Calculated properties

r2SCAN meta-GGA predicts that WRu2Al8 [C2/m, monoclinic] has a Ru-site bond length averaged over the 11 nearest neighbours of 2.699 angstrom.
r2SCAN meta-GGA gives Ru3Ni3Ge2Si2 [Cm, monoclinic] a Ru-site bond length averaged over the 11 nearest neighbours of 2.636 angstrom.